Calculated properties

r2SCAN meta-GGA gives CH4N2Se (#26) (+5.4% [100]/[001] shear strain) a directional harmonic mean hole mass ⟨1/mh*⟩⁻¹ of 1.190 m_e.

r²SCAN+D3(BJ) predicts that Al6Te2Se3S (#156) (+2% biaxial strain in (0001), no Poisson relaxation) has a directional harmonic mean hole mass ⟨1/mh*⟩⁻¹ of 0.536 m_e, a strain energy of 7.404 meV per atom and a half-trace of the in-plane stress tensor (compression negative) of 2.197 GPa.

rVV10 predicts that C3H3N7S3 (P-1) (at 4.5 GPa) (remark: doubtful: the gap is so narrow that the bands may be inverted) has a directional harmonic mean hole mass ⟨1/mh*⟩⁻¹ of 1.783 m_e.

r2SCAN meta-GGA predicts that CdSiN2 (#122) ((001)-plane biaxial strain: +2.4%) has a directional harmonic mean hole mass ⟨1/mh*⟩⁻¹ of 1.313 m_e, a strain energy of 8.557 meV per atom and a half-trace of the in-plane stress tensor (compression negative) of 4.819 GPa.